[r2SCAN+D4] (11-20) In2Al2NP3 surface (P3m1), 7.7 Å film (remark: doubtful: it includes the strain energy of another functional's geometry): surface energy γ = 0.83 J m⁻²
[SG4] (100) Ag2GeS2Te surface (Imm2), 4.1 Å film (remark: doubtful: it includes the strain energy of another functional's geometry): surface energy γ = 0.22 J m⁻²